First-principles data

According to DFT-LDA, Ruddlesden-Popper Sr4Zr3O10 ((001) film at 0% biaxial strain, space group P21/c) (remark: not checked against measurements; the Ruddlesden-Popper cell can't hold tilts that may lower it) has a strain energy E_strain relative to the zero-stress cell of 0.7 meV per formula unit and an average in-plane normal stress (positive in tension) of 0.0 GPa.